DFT results

When an orthorhombic Au7Pd3Li2(013) slab (No. 69) is calculated with r2SCAN+rVV10, the work function is 4.9 eV.

We ran r2SCAN on a trigonal Ga2Ti6N(20-21) slab (No. 164) and found that its work function is 4.0 eV.

We ran r2SCAN on a monoclinic Pd8Ge2Si(001) slab (No. 12) and found that its work function is 4.6 eV.

We ran r2SCAN on a trigonal Zr3Sc2N4(10-13) slab (No. 164) and found that its work function is 2.7 eV.

When the (010) surface of HfTi2N3 (Immm) is calculated with r2SCAN, the work function is 2.5 eV.

We ran PBEsol on a tetragonal CuYSb2(100) slab (No. 129) and found that its work function is 4.2 eV.

We ran r2SCAN on the (103) surface of AcGe2 (I41/amd) and found that its work function is 3.9 eV.

We ran r2SCAN on a tetragonal GaHf2(101) slab (No. 140) and found that its work function is 3.7 eV.

We ran r2SCAN on a monoclinic Sc5As2(201) slab (No. 15) and found that its work function is 3.3 eV.

When a monoclinic trititanium pentoxide(101) slab (No. 12) is calculated with r2SCAN, the work function is 3.2 eV.

When the (10-12) surface of Sc4AlN3 (P63/mmc) is calculated with r2SCAN, the work function is 3.0 eV.

When a tetragonal Tl3Th2(210) slab (No. 83) is calculated with r2SCAN, the work function is 3.5 eV.